Simulation summary

the reaction RuCl2(CO)3* + SiH3* → RuCl(CO)3* + SiH3Cl* on Ru(0001) / RPBE//rev-vdW-DF2 (remark: only an estimate, as no saddle converged; a reactant or product has no intact minimum) / activation barrier from the separately adsorbed reactants: 1.00 eV